First-principles data

TiAl2 (Cmmm), (010) surface, 6.0 Å film; WC; work function: 4.3 eV